Computed values

transition-state theory on HSE06-D3(BJ)//r2SCAN+rVV10 run on otherwise clean Si0.5Ge0.5(001)-(2×1) coherently strained to Si (−2.0% strain), reaction SiH2* → SiH* + H* (decomposition of an adsorbed fragment; the group's H moves to a surface Ge atom that is bonded to its site) bridging neighbouring atoms of two dimers in one row (Si and Si), 2.36 nm² cell (remark: r2SCAN+rVV10 missed its lab check on barriers; one random arrangement of the alloy; the reference surface relaxed to a lower form) finished: log k (base 10, s⁻¹), 400 °C = 4.4, log k (base 10, s⁻¹), 600 °C = 6.4, log k (base 10, s⁻¹), 800 °C = 7.6, log k (base 10, s⁻¹), 1000 °C = 8.5
transition-state theory on HSE06-D3(BJ)//r2SCAN+rVV10 run on clean strained Si(001)-(2×1), ε∥ = −3.0%, reaction Si2H6(g) → Si2H5* + H* (dissociative adsorption) at the two atoms of one dimer (bare Si and bare Si), 2.22 nm² cell (remark: r2SCAN+rVV10 missed its lab check on barriers) finished: log₁₀ of the first-order rate constant for reaction from the adsorbed state, in s⁻¹, at 1000 °C = 10.6
transition-state theory on rev-vdW-DF2//r2SCAN+rVV10 run on hydroxylated α-cristobalite SiO2(101) with 4.9 single silanols per nm², reaction O-VOCl2* + H2O → O-VOCl(OH)* + HCl (co-reactant's ligand exchange; following O-H* + VOCl3 → O-VOCl2* + HCl; the grafted V is bonded to one O of the surface), 1.63 nm² cell (remark: r2SCAN+rVV10 missed its lab check on barriers; the products lie above the transition state) finished: log₁₀ of the first-order rate constant for reaction from the adsorbed state, in s⁻¹, at 300 °C = 6.6, log₁₀ of the first-order rate constant for reaction from the adsorbed state, in s⁻¹, at 400 °C = 7.3